{"formula": "Na4CdS3", "sg": "Imm2", "xc": "G0W0@r2SCAN", "minimum direct G0W0 band gap (r2SCAN starting point) [eV]": 3.85, "lowest direct bandgap relative to the fundamental bandgap (one-shot GW from r2SCAN) [eV]": 0.00}
{"formula": "CsAu", "sg": "Pm-3m", "case": "start: r²SCAN", "xc": "G0W0@r2SCAN", "minimum direct G0W0 band gap (r2SCAN starting point) [eV]": 2.84, "lowest direct bandgap relative to the fundamental bandgap (one-shot GW from r2SCAN) [eV]": 0.57}
{"formula": "CsZnAuS2", "sg": "Cmme", "case": "start: r²SCAN", "xc": "G0W0@r2SCAN", "minimum direct G0W0 band gap (r2SCAN starting point) [eV]": 3.31, "lowest direct bandgap relative to the fundamental bandgap (one-shot GW from r2SCAN) [eV]": 0.05}
{"formula": "NOCl", "sg": "Pnma", "case": "start: r²SCAN", "xc": "G0W0@r2SCAN", "minimum direct G0W0 band gap (r2SCAN starting point) [eV]": 3.94, "lowest direct bandgap relative to the fundamental bandgap (one-shot GW from r2SCAN) [eV]": 0.09}
{"formula": "CsBrF6", "sg": "R-3", "xc": "G0W0@r2SCAN", "minimum direct G0W0 band gap (r2SCAN starting point) [eV]": 7.42, "lowest direct bandgap relative to the fundamental bandgap (one-shot GW from r2SCAN) [eV]": 0.00}
{"formula": "RbKPd", "sg": "F-43m", "case": "start: r²SCAN", "xc": "G0W0@r2SCAN", "minimum direct G0W0 band gap (r2SCAN starting point) [eV]": 1.87, "lowest direct bandgap relative to the fundamental bandgap (one-shot GW from r2SCAN) [eV]": 0.29}
{"formula": "ZnBeS2", "sg": "Cm", "case": "start: r²SCAN", "xc": "G0W0@r2SCAN", "minimum direct G0W0 band gap (r2SCAN starting point) [eV]": 5.17, "lowest direct bandgap relative to the fundamental bandgap (one-shot GW from r2SCAN) [eV]": 0.06}
{"formula": "calcite-type MgCO3", "xc": "G0W0@r2SCAN", "minimum direct G0W0 band gap (r2SCAN starting point) [eV]": 9.59, "lowest direct bandgap relative to the fundamental bandgap (one-shot GW from r2SCAN) [eV]": 0.45}
{"formula": "GeSi2O6", "sg": "I-42d", "xc": "G0W0@r2SCAN", "minimum direct G0W0 band gap (r2SCAN starting point) [eV]": 9.03, "lowest direct bandgap relative to the fundamental bandgap (one-shot GW from r2SCAN) [eV]": 0.00}
{"formula": "phenakite-type LiZnPO4", "xc": "G0W0@r2SCAN", "minimum direct G0W0 band gap (r2SCAN starting point) [eV]": 7.75, "lowest direct bandgap relative to the fundamental bandgap (one-shot GW from r2SCAN) [eV]": 0.00}
{"formula": "RbYS2", "sg": "R-3m", "xc": "G0W0@r2SCAN", "minimum direct G0W0 band gap (r2SCAN starting point) [eV]": 4.81, "lowest direct bandgap relative to the fundamental bandgap (one-shot GW from r2SCAN) [eV]": 0.74}
{"formula": "KHSO4", "sg": "Pna21", "xc": "G0W0@r2SCAN", "minimum direct G0W0 band gap (r2SCAN starting point) [eV]": 9.78, "lowest direct bandgap relative to the fundamental bandgap (one-shot GW from r2SCAN) [eV]": 0.04}
{"formula": "CsAsF6", "sg": "R-3m", "xc": "G0W0@r2SCAN", "minimum direct G0W0 band gap (r2SCAN starting point) [eV]": 11.24, "lowest direct bandgap relative to the fundamental bandgap (one-shot GW from r2SCAN) [eV]": 0.00}
{"formula": "PON", "sg": "I-4m2", "case": "start: r²SCAN", "xc": "G0W0@r2SCAN", "minimum direct G0W0 band gap (r2SCAN starting point) [eV]": 7.84, "lowest direct bandgap relative to the fundamental bandgap (one-shot GW from r2SCAN) [eV]": 0.00}